Computed values

With PBE, we obtain for Sn2CSi5 in Cm a ΔEf of 0.38 eV/atom. With PBE+D3, we obtain for ZnSnS3 in P3m1 (started as Cm) a computed minimum direct band gap of 0.857 eV. Calculations on hafnium zirconium niobium nitride (Hf₂ZrNb₃N₆) in P3m1, #156 with MACE-MPA-0 (machine-learned potential) yield a volume per atom of 11.4 Å³/atom. Calculations on titanium platinum nickel silicide (Ti₂PtNiSi₄) in Pm, #6 ((010) in-plane biaxial strain of +0.5%) with PBE yield an a of 5.950 Å, a unit-cell parameter b of 2.934 Å, a lattice parameter c of 6.672 Å, a ρ of 6.586 g/cm3, a ⟨dNN⟩ of 2.458 Å and a shortest Si–X distance (X in the first shell) of 2.388 Å.